P-type transport in Ga7BN8 (Cm) was studied in HSE06+SOC, where its maximum PF/τ at 300 K with a Seebeck coefficient of at least 100 μV/K in magnitude equals 12 ×10¹⁰ W/(m K² s).